Q: What does rev-vdW-DF2 give for chd(ads) → cyclo[CH2CHCHCHCHCH](ads) + H(ads) on (CH3)3CN-precovered Mo(110) (2.9 (CH3)3CN per nm²) (1.75 nm² cell, chd: 1,3-cyclohexadiene)?
A: The d(C–H) at the transition state for the bond being cleaved is 1.49 Å, the magnitude of the TS imaginary frequency with the slab atoms held fixed is 878 cm⁻¹, the net adsorbate charge at the transition state from Bader analysis is -1.24 e and the ZPVE correction to the forward barrier height is -0.14 eV.